Calculated properties

| compound | symmetry | case | theory | remark | result |
|---|---|---|---|---|---|
| Cu3B2O6 | P-1, triclinic | - | r2SCAN+rVV10 | - | E_surf for the lowest-energy termination of the most easily formed face 0.33 J/m^2 |
| Ni2Th | Cmmm, orthorhombic | NSP calculation | DFT (r2SCAN) | - | ΔHf -0.37 eV/atom |
| AuRuNb | Pmma, orthorhombic | - | DFT (r2SCAN) | with spin-orbit coupling | ΔE vs. competing phases 72 meV/atom |
| CuIr2B2 | P-3m1, trigonal | - | DFT (r2SCAN) | - | mass density 13.90 g/cm3; ΔE vs. competing phases 151 meV/atom; cohesive energy per atom 6.19 eV/atom; DOS at EF 0.55 per eV per atom |